{"compound": "C5H10CdN4O4S2", "space_group": "P212121", "method": "r2SCAN+D4", "remark": "doubtful: the cell isn't fully relaxed", "volume [Å3/atom]": 10.8}
{"compound": "orthorhombic BeCu₂PbSe₄", "space_group": "Ama2", "method": "r2SCAN", "longest Se bond length in the first coordination shell [Å]": 2.457}
{"compound": "KLiInAs", "space_group": "R3m", "method": "LDA", "theoretical lowest direct bandgap [eV]": 0.656}
{"compound": "tetragonal In₅Al₂Sb₇", "space_group": "I4̄m2", "system": "constrained to the Ga₅Al₂Sb₇ lattice", "method": "PBEsol", "hole eff. mass (directional harmonic avg.) [m_0]": 0.123}
{"compound": "tetragonal K₂ScAlF₄Cl₄", "space_group": "I4/mmm", "method": "PET-MAD-S 1.6 (machine-learned potential)", "incompressibility [GPa]": 51}
{"compound": "tetragonal RuPt₂Ni₂Co₅", "space_group": "P4mm", "method": "PBEsol+SOC", "DOS within ~0.2 eV of EF [states/eV per atom]": 1.618, "maximum spin magnetic moment on a single atom [Bohr magnetons]": 1.799, "magnitude of the largest atomic orbital magnetic moment [Bohr magnetons]": 0.095}
{"compound": "monoclinic Y₂ZnSnO₆", "space_group": "C2/m", "system": "under 5 GPa", "method": "DD-RSH-CAM", "strong-absorption onset (α = 10 μm⁻¹) [eV]": 7.448, "reflectance (589 nm) [%]": 9.388, "refractive index at 589 nm": 1.883, "589 nm extinction coefficient": 0.000, "refractive index at 193 nm": 2.197, "193 nm extinction coefficient": 0.006}
{"compound": "Pd3Co", "space_group": "P63/mmc", "system": "+0.75% biaxial strain in the (0001) plane", "observed": "unstrained Pd3Co (phase not stated): saturation moment per atom 0.85 μB (extrapolated to 0 K and infinite field, magnetic induction)", "method": "mBEEF", "magnetic moment [μ_B/atom]": 0.79}